- Al2SiO2N2 in P4_122, tetragonal: r²SCAN bulk modulus 254 GPa